Simulation summary

| Formula | Symmetry | Case | Functional | Remark | Result |
|---|---|---|---|---|---|
| Co3PdFe | Cmcm | - | DFT-LDA | - | electronic density of states near the Fermi level (within about 0.4 eV) 1.199 states/eV per atom; spin polarization P close to the Fermi level -30.34 %; highest spin moment of any atom 2.607 μ_B |
| (001) monoclinic Ni8ScP2 surface | C2/m | 20.2 Å film | vdW-DF3-opt1 | - | electronic density of states near the Fermi level (within about 0.2 eV) 0.688 states/eV per atom |
| Sr2AlGeBi | P21/m | - | PET-OMAD-S (machine-learned potential) | - | V/N 31.8 A^3/atom |
| (100) orthorhombic NiSeO3 surface | Pnma | 11.7 Å film | PBEsol+DMFT | not the ground state | calculated bandgap 4.47 eV |
| Ba2MgIrO6 | Fm-3m | Li substituting for Mg, 1 in 4 | DFT (r2SCAN) | not the ground state | electronic density of states near the Fermi level (within about 0.4 eV) 0.367 states/eV per atom; spin polarization P close to the Fermi level 40.22 %; highest spin moment of any atom 1.348 μ_B |
| Cu3VSe3S | R3m | - | DFT (PBEsol) | - | formation enthalpy -0.51 eV per atom |
| tetragonal Sc2La2Ge2N | I4/mmm | neutral missing scandium atom (v_Sc), 35-atom cell | HSEsol | - | electronic density of states near the Fermi level (within about 0.4 eV) 0.359 states/eV per atom |
| (010) orthorhombic Mo3Ti surface | Cmmm | 9.0 Å film | DFT-LDA | doubtful | electronic density of states near the Fermi level (within about 0.2 eV) 1.143 states/eV per atom |
| triclinic MoW5Ta2N8 | P1 | - | HSEsol | - | electronic density of states near the Fermi level (within about 0.4 eV) 0.337 states/eV per atom |
| tetragonal CdSiP2 | I-42d | iron-for-cadmium substitution (Fe_Cd), 1 in 10 | DFT (r2SCAN) | - | net spin magnetisation per cell 4 μ_B; highest spin moment of any atom 3.288 μ_B |
| monoclinic CrMo2TiN4 | Cm | - | PBEsol+DMFT | - | maximum dynamically screened moment of a d shell in the paramagnetic state 1.226 μ_B; max. d-shell μ_inst 2.167 μ_B |
| orthorhombic BiPbFr | Imm2 | - | PET-MAD-S 1.6 (machine-learned potential) | doubtful: it relaxed to a cell whose proportions differ from the given one's by over 8% | formation enthalpy -0.32 eV per atom |
| tetragonal HfCs2BrI5 | I4mm | chlorine-for-bromine substitution (Cl_Br), 1 in 4 | hybrid DFT (HSE06) | doubtful: it includes the strain energy of another functional's geometry | substitution energy E_sub -0.41 eV |
| tetragonal Al2Mn2YC | P4/mmm | silicon-for-carbon substitution (Si_C), 1 in 4 | hybrid DFT (HSE06) | doubtful | substitution energy E_sub -2.60 eV |
| NdTeCl | - | (001) film, about 8 Å thick | PBEsol+SOC | - | electron affinity (EA) 5.44 eV |
| monoclinic Al4RhMg2Ge2 | C2/m | zinc-for-aluminum substitution (Zn_Al), 1 in 16 | DFT (r2SCAN) | - | substitution energy E_sub 0.20 eV |
| (10-11) hexagonal Ga3Ba surface | P6_3/mmc | 3.6 Å film | hybrid DFT (HSE06) | - | calculated Eg (direct) 0.488 eV |
| Hg3ZnTe4 | R3m | Ag substituting for Hg (site 3 of 3), 1 in 12 | hybrid DFT (HSE06) | - | calculated width of the largest electronic gap close to EF 0.286 eV; calculated ε(lowest unoccupied) − ε(highest occupied) 0.000 eV |
| karrooite (Ti2MgO5) | Cmcm | phosphorus-for-oxygen substitution (P_O) (next to 1 Mg and 3 Ti), 1 in 30 | DFT (r2SCAN) | - | net spin magnetisation per cell 1 μ_B; highest spin moment of any atom 0.456 μ_B |
| Sr3CoPtO6 | R-3c | Fe substituting for Co, 1 in 4 | SOGGA | - | net spin magnetisation per cell 13 μ_B |
| orthorhombic Cu2GeSe3 | - | cadmium-for-germanium substitution (Cd_Ge), 1 in 5 | DFT (PBEsol) | doubtful: it relaxed to a cell whose proportions differ from the given one's by over 8% | electronic density of states near the Fermi level (within about 0.4 eV) 0.303 states/eV per atom |
| monoclinic AgGe2AsP2 | Cc | - | PBEsol+D3 | doubtful: it includes the strain energy of another functional's geometry | enthalpy of mixing ΔH_mix from the Cc end members AgGe2P3 and AgGe2As3 13.73 meV atom⁻¹ |
| tetragonal Pd2Sc3 | P4/mmm | - | SevenNet-0 (machine-learned potential) | - | lowest ω_opt(Γ) (< 0 if imaginary) 30.95 cm-1 |
| rhombohedral ZnNiIrSr | R3m | neutral missing zinc atom (v_Zn), 32-atom cell, from the pure elements | hybrid DFT (HSE06) | doubtful: it includes the strain energy of another functional's geometry | E_form 1.40 eV |
| Y3Cu | P4/mmm | (110) surface, 9.8 Å film | DFT (PBEsol) | - | work function Φ 2.99 eV |
| In2GaSe2S | P3m1 | - | HSE06+D3(BJ) | - | calculated width of the largest electronic gap close to EF 1.375 eV; calculated ε(lowest unoccupied) − ε(highest occupied) 1.375 eV |
| (100) monoclinic CrMo4V8 surface | C2/m | 8.5 Å film | DFT (PBEsol) | - | work function Φ 3.92 eV |
| SnZr4Se10 | - | nanosheet | HSE12 | - | calculated width of the largest electronic gap close to EF 1.332 eV; calculated ε(lowest unoccupied) − ε(highest occupied) 1.332 eV |
| SrLa2InN | P4/mmm | - | DFT (r2SCAN) | - | electronic density of states near the Fermi level (within about 0.4 eV) 0.496 states/eV per atom |
| hexagonal SnAl5Sr5 | P-6m2 | lead-for-aluminum substitution (Pb_Al) (3-fold site), 1 in 20 | DFT (r2SCAN) | - | substitution energy E_sub -0.54 eV |
| tetragonal Nb5Te4 | I4/m | phosphorus-for-tellurium substitution (P_Te), 1 in 12 | hybrid DFT (HSE06) | - | electronic density of states near the Fermi level (within about 0.4 eV) 0.428 states/eV per atom |
| ZrSbSe | C2/m | Pb substituting for Sb, 1 in 10 | HISS | - | electronic density of states near the Fermi level (within about 0.4 eV) 0.148 states/eV per atom |